| Crystal | Symmetry | Method | Result |
|---|---|---|---|
| MnS3O9 | Cc | r²SCAN+U and HSE06 | highest longitudinal piezoelectric constant e 0.33 C m⁻²; largest thin-film piezoelectric coefficient e31,f 0.65 C m⁻² |
| BaS₃ | P-42₁m, No. 113 | r²SCAN+rVV10 and r²SCAN | highest longitudinal piezoelectric constant e 0.32 C m⁻²; largest longitudinal piezoelectric charge coefficient 5.0 pC/N; highest shear-mode piezoelectric charge coefficient 9.1 pC/N; hydrostatic charge coefficient dh (absolute value) 0.0 pC/N; maximum longitudinal g coefficient 49.0 mV m/N; largest electromechanical coupling k_t² 1.3 % |
| ZnGaPS | R3m, No. 160 | DFT (r2SCAN) | highest longitudinal piezoelectric constant e 0.06 C m⁻²; largest longitudinal piezoelectric charge coefficient 0.4 pC/N; highest shear-mode piezoelectric charge coefficient 0.8 pC/N; hydrostatic charge coefficient dh (absolute value) 0.4 pC/N; maximum longitudinal g coefficient 5.0 mV m/N; largest electromechanical coupling k_t² 0.0 % |
| Li6Si2O7 | P-421m | DFT (r2SCAN) | highest longitudinal piezoelectric constant e 0.00 C m⁻²; largest longitudinal piezoelectric charge coefficient 0.0 pC/N; highest shear-mode piezoelectric charge coefficient 0.1 pC/N; hydrostatic charge coefficient dh (absolute value) 0.0 pC/N; maximum longitudinal g coefficient 0.3 mV m/N; largest electromechanical coupling k_t² 0.0 % |
| NbN | I41md | DFT (r2SCAN) | highest longitudinal piezoelectric constant e 1.67 C m⁻²; largest longitudinal piezoelectric charge coefficient 3.2 pC/N; highest shear-mode piezoelectric charge coefficient 3.4 pC/N; hydrostatic charge coefficient dh (absolute value) 0.6 pC/N; maximum longitudinal g coefficient 16.2 mV m/N; largest electromechanical coupling k_t² 2.2 % |
| CuSc₅S₈ | F-43m, No. 216 | DFT (r2SCAN) | highest longitudinal piezoelectric constant e 0.08 C m⁻²; largest longitudinal piezoelectric charge coefficient 1.2 pC/N; highest shear-mode piezoelectric charge coefficient 2.1 pC/N; hydrostatic charge coefficient dh (absolute value) 0.0 pC/N; maximum longitudinal g coefficient 9.4 mV m/N; largest electromechanical coupling k_t² 0.0 % |
| HgZnTe2 | Pmn21 | r²SCAN+rVV10 and r²SCAN | highest longitudinal piezoelectric constant e 0.09 C m⁻²; largest longitudinal piezoelectric charge coefficient 2.4 pC/N; highest shear-mode piezoelectric charge coefficient 3.8 pC/N; hydrostatic charge coefficient dh (absolute value) 0.2 pC/N; maximum longitudinal g coefficient 18.0 mV m/N; largest electromechanical coupling k_t² 0.1 % |
| Mg₃FeSi₂O₈ | Pmc2₁, No. 26 | r²SCAN+U and HSE06 | highest longitudinal piezoelectric constant e 0.13 C m⁻²; largest longitudinal piezoelectric charge coefficient 1.1 pC/N; highest shear-mode piezoelectric charge coefficient 2.7 pC/N; hydrostatic charge coefficient dh (absolute value) 0.3 pC/N; maximum longitudinal g coefficient 17.0 mV m/N; largest electromechanical coupling k_t² 0.1 % |